low-density a-InGaZnO4 model with ρ = 5.24 g·cm⁻³, O atom (bonded to 2 In, 1 Ga and 1 Zn; 2.68 Å from the defect) at an O vacancy (charge 0; the missing O was bonded to 2 In and 2 Zn; nearest metals In at 1.7 Å, Zn at 1.9 Å, In at 2.1 Å, Zn at 2.1 Å and Ga at 3.4 Å) | r2SCAN (remark: such values missed their lab check; a learned potential made the glass) | NQCC C_Q for ¹⁷O: 2.22 MHz | EFG asymmetry parameter η: 0.89
In-Ga-Zn oxide (amorphous, 2:1:1 metal atomic ratio), O atom (bonded to 2 In and 2 Zn; 3.91 Å from the defect) at an O vacancy holding one H (charge +1; as H on metal; the missing O was bonded to 2 In and 1 Ga; nearest metals In at 2.1 Å, In at 2.4 Å, Zn at 2.6 Å, Ga at 2.7 Å and Zn at 3.1 Å) | LAK on r2SCAN geometries (remark: such values missed their lab check; a learned potential made the glass) | NQCC C_Q for ¹⁷O: -3.62 MHz
In-Ga-Zn oxide (amorphous, 4:2:3 metal atomic ratio), O atom (bonded to 1 In and 3 Zn; 3.53 Å from the defect) at interstitial H (charge -1; as a hydroxyl; nearest metals In at 2.6 Å, In at 2.7 Å, In at 2.8 Å, In at 2.8 Å and Zn at 3.1 Å) | HSE06 on r2SCAN geometries (remark: such values missed their lab check; a learned potential made the glass; it may ionize in a larger cell; metals trap two of the electrons, and in HSE06 such forms are almost never as stable as charge +1; includes a lasting rearrangement of the glass) | NQCC C_Q for ¹⁷O: 3.13 MHz
amorphous Ga-Zn mixed oxide with a molar Ga-to-Zn ratio of 1:5, O atom (bonded to 1 Ga and 2 Zn; 2.80 Å from the defect) at an O vacancy holding one H (charge +1; as H on metal; the missing O was bonded to 4 Zn; nearest metals Zn at 1.7 Å, Zn at 2.1 Å, Zn at 2.7 Å, Zn at 2.7 Å and Ga at 3.2 Å) | LAK on r2SCAN geometries (remark: such values missed their lab check; a learned potential made the glass) | NQCC C_Q for ¹⁷O: -2.99 MHz